formula & symmetry & functional & titanium 3d density of states at the Fermi energy per eV per titanium atom & tantalum 5d density of states at the Fermi energy per eV per tantalum atom & iridium 5d density of states at the Fermi energy per eV per iridium atom \\
\hline
tetragonal Ti$_3$TaIr$_{12}$ & P4/mmm, No. 123 & r²SCAN & 0.28 & 0.20 & 0.55 \\